Relaxed structures from a DFT study of Ru at the Σ3 (111)[1-10] symmetric tilt grain boundary in bcc W

They can include metastable forms and reference structures, such as a clean host or a free molecule. Learned potentials proposed many of the starting structures, and made any amorphous part.

A periodic cell (1 Ru and 119 W atoms), relaxed in r2SCAN with the first 20 atoms held:
120
Lattice="8.9633 0 0 4.4816 7.7624 0 0 0 28.1601" pbc="T T T"
W 0 0 0
W 4.482 0 0
W 2.241 3.881 0
W 6.722 3.881 0
W 4.482 2.587 1.243
W 8.963 2.587 1.243
W 6.722 6.469 1.243
W 11.204 6.469 1.243
W 2.241 1.294 1.998
W 6.722 1.294 1.998
W 4.482 5.175 1.998
W 8.963 5.175 1.998
W 2.241 1.294 26.162
W 6.722 1.294 26.162
W 4.482 5.175 26.162
W 8.963 5.175 26.162
W 4.482 2.587 26.917
W 8.963 2.587 26.917
W 6.722 6.469 26.917
W 11.204 6.469 26.917
W 2.241 3.881 2.906
W 6.723 3.881 2.906
W 4.481 7.761 2.907
W 8.964 7.761 2.907
W 4.482 2.585 3.864
W 8.964 2.585 3.864
W 6.723 6.468 3.864
W 11.204 6.467 3.865
W 2.241 1.291 4.755
W 6.723 1.292 4.758
W 4.483 5.171 4.758
W 8.963 5.171 4.758
W 2.241 3.879 5.666
W 6.723 3.878 5.666
W 4.481 7.758 5.667
W 8.965 7.758 5.667
W 4.483 2.585 6.599
W 8.964 2.585 6.599
W 6.723 6.465 6.599
W 11.205 6.466 6.597
W 2.241 1.291 7.493
W 6.723 1.291 7.506
W 4.483 5.172 7.506
W 8.964 5.172 7.506
W 6.723 3.879 8.437
W 11.205 3.885 8.438
W 8.97 7.757 8.438
W 13.44 7.757 8.438
W 4.476 2.58 9.349
W 8.971 2.58 9.349
W 6.724 6.473 9.349
W 11.205 6.465 9.355
W 2.242 1.29 10.185
W 6.724 1.297 10.243
W 4.49 5.166 10.242
W 8.957 5.166 10.242
W 0.017 0.003 11.206
W 4.468 0.004 11.206
W 2.243 3.858 11.207
W 6.724 3.876 11.181
W 4.475 2.577 12.148
W 8.973 2.576 12.147
W 6.724 6.471 12.146
W 11.205 6.462 12.107
Ru 2.243 1.286 12.714
W 6.725 1.287 12.838
W 4.484 5.169 12.838
W 8.965 5.169 12.837
W 6.722 3.877 14.092
W 11.204 3.893 14.104
W 8.979 7.748 14.103
W 13.429 7.749 14.103
W 2.239 1.288 15.177
W 6.72 1.282 15.312
W 4.475 5.171 15.313
W 8.965 5.171 15.312
W 4.463 2.572 16.056
W 8.977 2.572 16.055
W 6.721 6.481 16.055
W 11.202 6.462 16.083
W 0.009 0.001 16.964
W 4.469 0 16.964
W 2.239 3.864 16.964
W 6.72 3.875 16.971
W 2.239 1.289 17.896
W 6.721 1.292 17.928
W 4.482 5.17 17.928
W 8.96 5.17 17.928
W 4.478 2.582 18.816
W 8.964 2.582 18.816
W 6.721 6.468 18.816
W 11.203 6.465 18.818
W 2.24 3.877 19.724
W 6.721 3.879 19.725
W 4.482 7.761 19.724
W 8.961 7.761 19.724
W 2.24 1.29 20.651
W 6.721 1.29 20.659
W 4.48 5.172 20.659
W 8.963 5.172 20.659
W 4.48 2.585 21.56
W 8.963 2.584 21.56
W 6.721 6.467 21.561
W 11.203 6.466 21.564
W 2.24 3.876 22.494
W 6.721 3.877 22.495
W 4.482 7.759 22.495
W 8.961 7.759 22.495
W 2.24 1.291 23.402
W 6.722 1.291 23.404
W 4.481 5.172 23.404
W 8.962 5.172 23.404
W 4.481 2.586 24.295
W 8.963 2.586 24.295
W 6.722 6.467 24.295
W 11.204 6.467 24.295
W 0 -0.001 25.254
W 4.481 -0.001 25.254
W 2.24 3.88 25.254
W 6.722 3.881 25.255

A periodic cell (1 Ru and 120 W atoms), relaxed in r2SCAN with the first 20 atoms held:
121
Lattice="8.9633 0 0 4.4816 7.7624 0 0 0 28.1601" pbc="T T T"
W 0 0 0
W 4.482 0 0
W 2.241 3.881 0
W 6.722 3.881 0
W 4.482 2.587 1.243
W 8.963 2.587 1.243
W 6.722 6.469 1.243
W 11.204 6.469 1.243
W 2.241 1.294 1.998
W 6.722 1.294 1.998
W 4.482 5.175 1.998
W 8.963 5.175 1.998
W 2.241 1.294 26.162
W 6.722 1.294 26.162
W 4.482 5.175 26.162
W 8.963 5.175 26.162
W 4.482 2.587 26.917
W 8.963 2.587 26.917
W 6.722 6.469 26.917
W 11.204 6.469 26.917
W 2.24 3.88 2.885
W 6.723 3.881 2.885
W 4.482 7.762 2.884
W 8.963 7.761 2.884
W 4.482 2.586 3.839
W 8.963 2.586 3.844
W 6.722 6.467 3.844
W 11.204 6.467 3.844
W 2.239 1.29 4.721
W 6.724 1.29 4.721
W 4.482 5.175 4.72
W 8.963 5.173 4.724
W 2.241 3.877 5.625
W 6.723 3.877 5.625
W 4.482 7.759 5.625
W 8.964 7.759 5.625
W 4.482 2.585 6.536
W 8.964 2.586 6.554
W 6.724 6.465 6.554
W 11.204 6.466 6.554
W 4.482 5.18 7.449
W 2.234 1.286 7.45
W 6.73 1.286 7.45
W 8.963 5.172 7.455
W 6.731 3.884 8.368
W 11.196 3.884 8.368
W 8.964 7.75 8.368
W 4.482 7.76 8.373
W 4.482 2.585 9.199
W 8.964 2.584 9.29
W 6.722 6.465 9.289
W 11.206 6.465 9.29
W 2.227 1.281 10.166
W 6.738 1.281 10.166
W 4.482 5.187 10.166
W 8.964 5.171 10.184
W 6.737 3.884 11.094
W 11.191 3.884 11.094
W 8.964 7.74 11.094
W 4.482 7.758 11.133
W 4.483 2.58 11.758
W 8.964 2.581 12.055
W 6.722 6.463 12.057
W 11.205 6.463 12.056
W 2.23 1.282 12.808
W 6.734 1.282 12.808
W 4.483 5.183 12.808
W 8.964 5.169 12.819
Ru 4.482 2.582 14.08
W 6.775 3.908 14.08
W 11.152 3.908 14.08
W 8.964 7.697 14.08
W 4.482 7.758 14.08
W 8.963 5.169 15.341
W 2.229 1.282 15.352
W 6.733 1.282 15.352
W 4.48 5.183 15.352
W 8.963 2.581 16.105
W 6.722 6.463 16.103
W 11.204 6.463 16.103
W 4.481 2.58 16.402
W 4.481 7.758 17.026
W 6.736 3.884 17.066
W 11.189 3.884 17.066
W 8.963 7.74 17.066
W 2.225 1.281 17.994
W 6.737 1.281 17.994
W 4.481 5.187 17.994
W 8.963 5.171 17.976
W 8.963 2.584 18.87
W 6.721 6.465 18.87
W 11.204 6.465 18.871
W 4.481 2.585 18.961
W 6.731 3.884 19.792
W 11.195 3.884 19.792
W 8.963 7.75 19.792
W 4.481 7.76 19.787
W 2.233 1.286 20.71
W 6.729 1.286 20.709
W 4.481 5.18 20.711
W 8.963 5.172 20.705
W 4.481 2.585 21.624
W 8.963 2.586 21.606
W 6.723 6.466 21.606
W 11.203 6.465 21.606
W 2.24 3.877 22.535
W 6.723 3.877 22.535
W 4.481 7.759 22.535
W 8.963 7.759 22.535
W 2.239 1.29 23.439
W 6.724 1.29 23.439
W 4.481 5.175 23.44
W 8.963 5.173 23.436
W 4.481 2.586 24.321
W 8.963 2.586 24.316
W 6.722 6.467 24.316
W 11.204 6.467 24.316
W 2.24 3.881 25.275
W 6.723 3.88 25.274
W 4.481 7.762 25.276
W 8.963 7.761 25.276

A periodic cell (1 Ru and 119 W atoms), relaxed in r2SCAN with the first 20 atoms held:
120
Lattice="8.9633 0 0 4.4816 7.7624 0 0 0 28.1601" pbc="T T T"
W 0 0 0
W 4.482 0 0
W 2.241 3.881 0
W 6.722 3.881 0
W 4.482 2.587 1.243
W 8.963 2.587 1.243
W 6.722 6.469 1.243
W 11.204 6.469 1.243
W 2.241 1.294 1.998
W 6.722 1.294 1.998
W 4.482 5.175 1.998
W 8.963 5.175 1.998
W 2.241 1.294 26.162
W 6.722 1.294 26.162
W 4.482 5.175 26.162
W 8.963 5.175 26.162
W 4.482 2.587 26.917
W 8.963 2.587 26.917
W 6.722 6.469 26.917
W 11.204 6.469 26.917
W 2.241 3.88 2.904
W 6.723 3.88 2.905
W 4.482 7.762 2.905
W 8.964 7.762 2.905
W 4.482 2.585 3.864
W 8.964 2.585 3.864
W 6.723 6.467 3.865
W 11.205 6.467 3.864
W 2.242 1.291 4.754
W 6.723 1.291 4.754
W 4.482 5.172 4.754
W 8.964 5.172 4.754
W 2.241 3.878 5.664
W 6.724 3.878 5.665
W 4.483 7.758 5.666
W 8.964 7.757 5.665
W 4.483 2.584 6.595
W 8.965 2.584 6.596
W 6.724 6.465 6.595
W 11.206 6.465 6.595
W 2.243 1.291 7.501
W 6.722 1.291 7.501
W 4.483 5.17 7.501
W 8.964 5.171 7.505
W 2.242 3.878 8.433
W 6.724 3.878 8.433
W 4.483 7.76 8.431
W 8.965 7.759 8.433
W 4.483 2.583 9.341
W 8.965 2.58 9.345
W 6.721 6.466 9.345
W 11.209 6.467 9.345
W 2.241 1.288 10.234
W 6.726 1.288 10.234
W 4.484 5.171 10.234
W 8.965 5.17 10.233
W 2.241 3.877 11.192
W 6.726 3.876 11.193
W 4.484 7.757 11.192
W 8.966 7.754 11.193
W 4.484 2.58 12.101
W 8.966 2.58 12.117
W 6.724 6.462 12.118
W 11.206 6.462 12.118
W 2.243 1.286 12.837
W 6.727 1.285 12.838
W 4.484 5.169 12.837
W 8.966 5.168 12.846
W 4.482 0.008 14.08
W 2.252 3.869 14.08
W 6.711 3.869 14.08
Ru 4.482 7.757 14.081
W 2.236 1.286 15.322
W 6.721 1.287 15.323
W 4.479 5.172 15.322
W 8.96 5.169 15.314
W 8.961 2.581 16.042
W 6.72 6.463 16.043
W 11.202 6.463 16.043
W 4.479 2.582 16.058
W 6.722 3.878 16.967
W 11.2 3.878 16.967
W 4.479 7.758 16.968
W 8.961 7.755 16.967
W 2.238 1.289 17.926
W 6.722 1.289 17.926
W 4.48 5.173 17.926
W 8.961 5.171 17.927
W 4.48 2.584 18.818
W 8.961 2.581 18.815
W 6.718 6.468 18.815
W 11.205 6.467 18.815
W 2.239 3.879 19.727
W 6.721 3.879 19.727
W 4.48 7.761 19.729
W 8.962 7.76 19.727
W 2.241 1.292 20.659
W 6.72 1.292 20.659
W 4.481 5.17 20.659
W 8.962 5.172 20.655
W 4.48 2.585 21.565
W 8.962 2.585 21.564
W 6.721 6.466 21.565
W 11.203 6.466 21.564
W 2.239 3.878 22.495
W 6.722 3.878 22.495
W 4.481 7.759 22.494
W 8.962 7.758 22.495
W 2.24 1.291 23.406
W 6.721 1.291 23.406
W 4.481 5.172 23.406
W 8.963 5.172 23.406
W 4.481 2.586 24.296
W 8.963 2.585 24.296
W 6.721 6.467 24.295
W 11.204 6.467 24.295
W -0.001 -0.001 25.255
W 4.481 -0.001 25.255
W 2.24 3.881 25.255
W 6.722 3.881 25.255

A periodic cell (1 Ru and 119 W atoms), relaxed in r2SCAN with the first 20 atoms held:
120
Lattice="8.9633 0 0 4.4816 7.7624 0 0 0 28.1601" pbc="T T T"
W 0 0 0
W 4.482 0 0
W 2.241 3.881 0
W 6.722 3.881 0
W 4.482 2.587 1.243
W 8.963 2.587 1.243
W 6.722 6.469 1.243
W 11.204 6.469 1.243
W 2.241 1.294 1.998
W 6.722 1.294 1.998
W 4.482 5.175 1.998
W 8.963 5.175 1.998
W 2.241 1.294 26.162
W 6.722 1.294 26.162
W 4.482 5.175 26.162
W 8.963 5.175 26.162
W 4.482 2.587 26.917
W 8.963 2.587 26.917
W 6.722 6.469 26.917
W 11.204 6.469 26.917
W 2.241 3.881 2.9
W 6.723 3.881 2.9
W 4.482 7.761 2.9
W 8.963 7.761 2.9
W 4.482 2.585 3.864
W 8.964 2.585 3.862
W 6.723 6.467 3.862
W 11.205 6.467 3.862
W 2.24 1.29 4.747
W 6.724 1.29 4.747
W 4.482 5.173 4.747
W 8.964 5.172 4.75
W 2.24 3.878 5.661
W 6.725 3.878 5.661
W 4.483 7.759 5.664
W 8.964 7.756 5.662
W 4.483 2.584 6.585
W 8.964 2.583 6.593
W 6.722 6.466 6.593
W 11.207 6.466 6.593
W 2.245 1.292 7.499
W 6.72 1.292 7.499
W 4.482 5.168 7.498
W 8.964 5.171 7.498
W 4.483 0 8.43
W 2.245 3.876 8.43
W 6.721 3.876 8.43
W 4.483 7.759 8.435
W 4.483 2.583 9.337
W 8.965 2.581 9.341
W 6.722 6.465 9.341
W 11.208 6.465 9.341
W 2.253 1.295 10.223
W 6.713 1.295 10.222
W 4.483 5.157 10.223
W 8.965 5.169 10.224
W 6.748 3.889 11.183
W 11.183 3.889 11.182
W 8.965 7.729 11.182
W 4.484 7.756 11.2
Ru 4.483 2.58 12.056
W 8.965 2.57 12.094
W 6.715 6.467 12.093
W 11.215 6.467 12.093
W 2.272 1.303 12.819
W 6.696 1.303 12.82
W 4.484 5.133 12.819
W 8.966 5.168 12.848
W 4.482 0.016 14.06
W 2.262 3.862 14.062
W 6.702 3.862 14.061
W 4.482 7.755 14.089
W 2.222 1.275 15.299
W 6.739 1.274 15.3
W 4.48 5.186 15.3
W 8.962 5.166 15.324
W 4.481 2.578 16.032
W 8.962 2.58 16.07
W 6.723 6.459 16.068
W 11.202 6.459 16.069
W 2.242 3.872 16.965
W 6.719 3.872 16.965
W 4.481 7.754 16.979
W 8.962 7.757 16.965
W 2.242 1.288 17.926
W 6.72 1.288 17.926
W 4.481 5.166 17.926
W 8.962 5.168 17.938
W 4.481 2.582 18.814
W 8.962 2.583 18.82
W 6.723 6.462 18.82
W 11.202 6.462 18.82
W 2.241 3.876 19.727
W 6.721 3.876 19.727
W 4.481 7.758 19.729
W 8.963 7.759 19.727
W 2.24 1.289 20.659
W 6.722 1.289 20.659
W 4.481 5.17 20.659
W 8.963 5.17 20.661
W 4.481 2.583 21.563
W 8.962 2.583 21.565
W 6.721 6.464 21.565
W 11.203 6.464 21.565
W 2.24 3.876 22.496
W 6.721 3.876 22.496
W 4.481 7.757 22.498
W 8.963 7.758 22.496
W 2.241 1.29 23.405
W 6.722 1.29 23.405
W 4.481 5.171 23.405
W 8.963 5.171 23.406
W 4.481 2.585 24.296
W 8.963 2.585 24.296
W 6.722 6.466 24.297
W 11.203 6.466 24.297
W 2.24 3.88 25.256
W 6.722 3.88 25.256
W 4.481 7.761 25.256
W 8.963 7.761 25.256

A periodic cell (1 Ru and 120 W atoms), relaxed in r2SCAN with the first 20 atoms held:
121
Lattice="8.9633 0 0 4.4816 7.7624 0 0 0 28.1601" pbc="T T T"
W 0 0 0
W 4.482 0 0
W 2.241 3.881 0
W 6.722 3.881 0
W 4.482 2.587 1.243
W 8.963 2.587 1.243
W 6.722 6.469 1.243
W 11.204 6.469 1.243
W 2.241 1.294 1.998
W 6.722 1.294 1.998
W 4.482 5.175 1.998
W 8.963 5.175 1.998
W 2.241 1.294 26.162
W 6.722 1.294 26.162
W 4.482 5.175 26.162
W 8.963 5.175 26.162
W 4.482 2.587 26.917
W 8.963 2.587 26.917
W 6.722 6.469 26.917
W 11.204 6.469 26.917
W -0.001 0 2.885
W 4.481 0 2.885
W 6.723 3.883 2.885
W 11.202 3.882 2.885
W 4.481 2.589 3.833
W 8.962 2.59 3.848
W 6.723 6.47 3.848
W 11.202 6.47 3.848
W 2.236 1.293 4.724
W 6.725 1.293 4.724
W 4.48 5.181 4.724
W 8.962 5.176 4.73
W 8.962 0.002 5.63
W 6.727 3.886 5.629
W 11.196 3.886 5.629
W 8.962 7.758 5.63
W 4.48 2.591 6.502
W 8.961 2.592 6.564
W 6.722 6.472 6.564
W 11.201 6.472 6.564
W 2.22 1.287 7.453
W 6.738 1.287 7.453
W 4.479 5.2 7.451
W 8.961 5.179 7.474
W 8.961 0.006 8.397
W 6.728 3.892 8.377
W 11.193 3.891 8.377
W 8.961 7.758 8.379
W 4.479 2.595 9.074
W 8.961 2.597 9.32
W 6.723 6.471 9.32
W 11.198 6.471 9.32
W 2.234 1.296 10.171
W 6.725 1.296 10.172
W 4.479 5.184 10.172
W 8.961 5.179 10.204
W 8.96 0.005 11.175
W 6.746 3.9 11.164
W 11.176 3.899 11.165
W 8.961 7.738 11.163
Ru 4.481 2.589 11.447
W 8.96 2.607 12.091
W 6.734 6.464 12.089
W 11.186 6.464 12.09
W 2.223 1.287 12.805
W 6.735 1.288 12.806
W 4.48 5.197 12.805
W 8.96 5.178 12.857
W 4.478 2.59 13.739
W 8.96 0.002 14.136
W 6.777 3.917 14.186
W 11.143 3.918 14.187
W 8.96 7.696 14.187
W 2.21 1.28 15.342
W 6.746 1.28 15.343
W 4.477 5.207 15.343
W 8.96 5.176 15.378
W 8.96 2.583 16.14
W 6.713 6.474 16.139
W 11.207 6.474 16.14
W 4.478 2.59 16.246
W 8.96 0.002 17.044
W 6.731 3.891 17.06
W 11.189 3.89 17.061
W 8.96 7.751 17.061
W 2.237 1.296 17.99
W 6.72 1.296 17.99
W 4.479 5.178 17.991
W 8.96 5.178 18
W 4.479 2.59 18.92
W 8.96 2.589 18.878
W 6.718 6.472 18.878
W 11.203 6.472 18.878
W 4.479 0.001 19.79
W 8.961 0.004 19.784
W 6.722 3.885 19.79
W 11.2 3.885 19.79
W 2.234 1.293 20.708
W 6.725 1.293 20.708
W 4.48 5.182 20.708
W 8.961 5.177 20.71
W 4.48 2.589 21.61
W 8.961 2.589 21.607
W 6.72 6.471 21.607
W 11.203 6.47 21.607
W 4.48 0 22.534
W 8.962 0.001 22.533
W 6.721 3.881 22.533
W 11.202 3.88 22.533
W 2.239 1.293 23.44
W 6.722 1.294 23.44
W 4.481 5.176 23.439
W 8.962 5.175 23.438
W 4.481 2.588 24.32
W 8.963 2.588 24.315
W 6.722 6.469 24.315
W 11.203 6.469 24.315
W -0.001 0 25.276
W 4.481 0 25.277
W 6.723 3.882 25.276
W 11.203 3.882 25.277

A periodic cell (1 Ru and 119 W atoms), relaxed in r2SCAN with the first 20 atoms held:
120
Lattice="8.9633 0 0 4.4816 7.7624 0 0 0 28.1601" pbc="T T T"
W 0 0 0
W 4.482 0 0
W 2.241 3.881 0
W 6.722 3.881 0
W 4.482 2.587 1.243
W 8.963 2.587 1.243
W 6.722 6.469 1.243
W 11.204 6.469 1.243
W 2.241 1.294 1.998
W 6.722 1.294 1.998
W 4.482 5.175 1.998
W 8.963 5.175 1.998
W 2.241 1.294 26.162
W 6.722 1.294 26.162
W 4.482 5.175 26.162
W 8.963 5.175 26.162
W 4.482 2.587 26.917
W 8.963 2.587 26.917
W 6.722 6.469 26.917
W 11.204 6.469 26.917
W 2.241 3.88 2.903
W 6.723 3.88 2.904
W 4.482 7.761 2.906
W 8.964 7.762 2.904
W 4.482 2.585 3.861
W 8.964 2.585 3.862
W 6.724 6.466 3.861
W 11.204 6.465 3.861
W 2.243 1.291 4.752
W 6.723 1.291 4.752
W 4.483 5.169 4.752
W 8.964 5.171 4.752
W 2.241 3.876 5.662
W 6.725 3.876 5.661
W 4.483 7.757 5.655
W 8.965 7.756 5.662
W 4.484 2.583 6.59
W 8.965 2.582 6.593
W 6.724 6.465 6.593
W 11.207 6.465 6.593
W 2.238 1.286 7.497
W 6.728 1.286 7.497
W 4.483 5.175 7.497
W 8.965 5.17 7.506
W 2.243 3.877 8.428
W 6.724 3.877 8.428
W 4.484 7.758 8.422
W 8.965 7.758 8.428
W 4.484 2.581 9.329
W 8.966 2.569 9.345
W 6.715 6.468 9.345
W 11.216 6.468 9.345
W 2.253 1.292 10.218
W 6.715 1.292 10.218
W 4.484 5.156 10.217
W 8.966 5.167 10.227
Ru 4.485 7.753 11.147
W 2.243 3.873 11.184
W 6.726 3.873 11.184
W 8.966 7.752 11.185
W 4.484 2.576 12.1
W 8.966 2.592 12.087
W 6.738 6.451 12.086
W 11.194 6.451 12.086
W 2.211 1.264 12.812
W 6.76 1.263 12.811
W 4.485 5.203 12.812
W 8.967 5.164 12.854
W 2.243 3.871 14.073
W 6.722 3.872 14.073
W 4.483 7.753 14.079
W 8.964 7.755 14.073
W 2.246 1.288 15.298
W 6.715 1.288 15.298
W 4.481 5.157 15.298
W 8.962 5.165 15.336
W 4.481 2.578 16.072
W 8.963 2.573 16.067
W 6.717 6.462 16.067
W 11.208 6.462 16.067
W 2.24 3.873 16.975
W 6.722 3.873 16.975
W 4.481 7.754 16.977
W 8.963 7.753 16.975
W 2.24 1.286 17.93
W 6.723 1.286 17.93
W 4.481 5.168 17.93
W 8.963 5.168 17.939
W 4.481 2.581 18.823
W 8.963 2.58 18.823
W 6.721 6.463 18.823
W 11.204 6.463 18.823
W 2.241 3.876 19.731
W 6.722 3.876 19.731
W 4.481 7.758 19.73
W 8.963 7.758 19.73
W 2.241 1.289 20.662
W 6.722 1.289 20.662
W 4.481 5.169 20.662
W 8.963 5.17 20.666
W 4.481 2.583 21.567
W 8.963 2.583 21.567
W 6.722 6.464 21.567
W 11.204 6.464 21.567
W 2.241 3.876 22.499
W 6.722 3.876 22.499
W 4.481 7.757 22.498
W 8.963 7.758 22.499
W 2.241 1.29 23.407
W 6.722 1.29 23.407
W 4.481 5.171 23.407
W 8.963 5.171 23.407
W 4.481 2.585 24.298
W 8.963 2.585 24.298
W 6.722 6.466 24.298
W 11.204 6.466 24.298
W 2.241 3.88 25.257
W 6.722 3.88 25.256
W 4.481 7.761 25.256
W 8.963 7.761 25.256

A slab (1 Ru and 119 W atoms), relaxed in r2SCAN with the first 20 atoms held:
120
Lattice="8.9633 0 0 4.4816 7.7624 0 0 0 39.32" pbc="T T F"
W 2.237 1.299 18.134
W 6.719 1.299 18.134
W 4.478 5.181 18.134
W 8.96 5.181 18.134
W 4.478 2.593 18.867
W 8.96 2.593 18.867
W 6.719 6.474 18.867
W 11.2 6.474 18.867
W 4.478 0.006 20.116
W 8.959 0.006 20.116
W 6.719 3.887 20.116
W 11.2 3.887 20.116
W 4.478 2.593 21.348
W 8.96 2.593 21.348
W 6.719 6.474 21.348
W 11.2 6.474 21.348
W 2.237 1.299 22.105
W 6.719 1.299 22.105
W 4.478 5.181 22.105
W 8.96 5.181 22.105
W 4.478 0 6.488
W 8.959 0 6.488
W 6.718 3.881 6.488
W 11.2 3.881 6.488
W 2.237 1.296 7.21
W 6.718 1.296 7.21
W 4.478 5.177 7.21
W 8.959 5.177 7.21
W 4.478 2.589 7.911
W 8.959 2.589 7.911
W 6.718 6.47 7.911
W 11.2 6.47 7.911
W 4.478 0.003 8.976
W 8.959 0.003 8.976
W 6.718 3.884 8.976
W 11.2 3.884 8.976
W 2.237 1.297 9.851
W 6.718 1.297 9.851
W 4.478 5.178 9.851
W 8.959 5.178 9.851
W 4.478 2.593 10.794
W 8.959 2.593 10.794
W 6.718 6.474 10.794
W 11.2 6.474 10.794
W 4.478 0.006 11.71
W 8.959 0.006 11.71
W 6.718 3.887 11.71
W 11.2 3.887 11.71
W 2.237 1.298 12.637
W 6.718 1.298 12.637
W 4.478 5.179 12.637
W 8.959 5.179 12.637
W 4.478 2.593 13.528
W 8.959 2.593 13.528
W 6.719 6.474 13.528
W 11.2 6.474 13.528
W 4.478 0.005 14.459
W 8.959 0.005 14.459
W 6.719 3.886 14.46
W 11.2 3.886 14.459
W 2.237 1.299 15.363
W 6.719 1.299 15.364
W 4.478 5.18 15.364
W 8.959 5.18 15.364
W 4.478 2.593 16.259
W 8.96 2.593 16.259
W 6.719 6.474 16.259
W 11.2 6.474 16.259
W 4.478 0.006 17.216
W 8.96 0.006 17.216
W 6.719 3.887 17.217
W 11.2 3.887 17.217
W 4.478 0.006 23.011
W 8.96 0.006 23.011
W 6.719 3.887 23.009
W 11.201 3.886 23.01
W 4.479 2.592 23.968
W 8.96 2.592 23.969
W 6.719 6.473 23.968
W 11.201 6.473 23.969
W 2.238 1.298 24.853
W 6.72 1.298 24.853
W 4.479 5.179 24.853
W 8.96 5.179 24.853
W 4.478 0.004 25.764
W 8.961 0.004 25.764
W 6.72 3.885 25.764
W 11.201 3.884 25.764
W 4.481 2.593 26.681
W 8.959 2.593 26.681
W 6.72 6.47 26.681
W 11.201 6.473 26.682
W 2.238 1.299 27.598
W 6.72 1.301 27.596
W 4.481 5.179 27.596
W 8.959 5.179 27.596
W 4.479 0.006 28.524
W 8.961 0.006 28.524
W 6.72 3.886 28.523
W 11.202 3.885 28.524
W 11.202 6.473 29.445
W 4.469 2.585 29.458
W 8.972 2.585 29.458
W 6.72 6.486 29.457
W 6.72 1.301 30.339
W 4.484 5.176 30.339
W 8.957 5.176 30.339
W 2.239 1.297 30.35
W 6.721 3.881 31.341
W 11.202 3.898 31.359
W 8.974 7.758 31.359
W 13.43 7.758 31.359
W 4.464 2.582 32.117
W 8.977 2.582 32.117
W 6.721 6.489 32.116
W 11.202 6.471 32.095
Ru 2.239 1.294 32.803
W 6.721 1.3 32.825
W 4.485 5.174 32.824
W 8.956 5.174 32.824

A slab (1 Ru and 120 W atoms), relaxed in r2SCAN with the first 20 atoms held:
121
Lattice="8.9633 0 0 4.4816 7.7624 0 0 0 39.32" pbc="T T F"
W 2.237 1.299 18.134
W 6.719 1.299 18.134
W 4.478 5.181 18.134
W 8.96 5.181 18.134
W 4.478 2.593 18.867
W 8.96 2.593 18.867
W 6.719 6.474 18.867
W 11.2 6.474 18.867
W 4.478 0.006 20.116
W 8.959 0.006 20.116
W 6.719 3.887 20.116
W 11.2 3.887 20.116
W 4.478 2.593 21.348
W 8.96 2.593 21.348
W 6.719 6.474 21.348
W 11.2 6.474 21.348
W 2.237 1.299 22.105
W 6.719 1.299 22.105
W 4.478 5.181 22.105
W 8.96 5.181 22.105
W 4.477 -0.001 6.488
W 8.959 -0.001 6.488
W 6.718 3.88 6.488
W 11.2 3.881 6.488
W 2.237 1.295 7.211
W 6.718 1.295 7.211
W 4.478 5.176 7.211
W 8.959 5.176 7.211
W 4.477 2.588 7.911
W 8.959 2.588 7.911
W 6.718 6.469 7.911
W 11.2 6.469 7.911
W 4.477 0.002 8.976
W 8.959 0.002 8.976
W 6.718 3.883 8.976
W 11.2 3.883 8.976
W 2.237 1.296 9.851
W 6.718 1.296 9.851
W 4.478 5.178 9.851
W 8.959 5.178 9.851
W 4.478 2.592 10.795
W 8.959 2.592 10.795
W 6.718 6.473 10.795
W 11.2 6.473 10.795
W 4.478 0.005 11.71
W 8.959 0.005 11.71
W 6.718 3.886 11.71
W 11.2 3.886 11.71
W 2.237 1.297 12.637
W 6.718 1.297 12.637
W 4.478 5.179 12.637
W 8.959 5.179 12.637
W 4.478 2.592 13.528
W 8.959 2.592 13.528
W 6.718 6.473 13.528
W 11.2 6.473 13.528
W 4.478 0.004 14.459
W 8.959 0.004 14.46
W 6.718 3.885 14.46
W 11.2 3.885 14.459
W 2.237 1.299 15.364
W 6.719 1.299 15.364
W 4.478 5.18 15.364
W 8.96 5.18 15.364
W 4.478 2.593 16.259
W 8.96 2.593 16.259
W 6.719 6.474 16.259
W 11.2 6.474 16.259
W 4.478 0.005 17.217
W 8.96 0.005 17.218
W 6.719 3.887 17.217
W 11.2 3.887 17.217
W 4.478 0.005 23.01
W 8.96 0.005 23.004
W 6.718 3.885 23.01
W 11.202 3.885 23.01
W 4.479 2.591 23.97
W 8.96 2.591 23.97
W 6.719 6.472 23.97
W 11.202 6.472 23.97
W 2.238 1.296 24.853
W 6.72 1.296 24.853
W 4.479 5.178 24.853
W 8.961 5.178 24.851
W 4.479 0.004 25.766
W 8.961 0.002 25.763
W 2.241 3.882 25.766
W 6.718 3.882 25.766
W 4.479 2.589 26.685
W 8.961 2.598 26.683
W 6.727 6.466 26.684
W 11.195 6.466 26.684
W 2.238 1.296 27.597
W 6.721 1.296 27.597
W 4.48 5.177 27.598
W 8.961 5.177 27.591
W 4.48 0.005 28.531
W 8.961 0.002 28.479
W 2.242 3.88 28.532
W 6.718 3.88 28.532
W 4.48 2.589 29.444
W 8.962 2.598 29.447
W 6.729 6.466 29.446
W 11.194 6.466 29.446
W 8.962 5.175 30.344
W 2.229 1.288 30.355
W 6.731 1.288 30.355
W 4.48 5.185 30.356
W 4.48 7.761 31.214
W 4.48 0.023 31.385
W 2.261 3.868 31.387
W 6.7 3.868 31.386
W 4.48 2.585 32.118
W 8.962 2.608 32.124
W 6.74 6.457 32.124
W 11.184 6.457 32.124
W 2.228 1.286 32.898
W 6.732 1.286 32.899
W 4.48 5.182 32.897
W 8.962 5.174 32.858
Ru 4.48 7.757 33.59
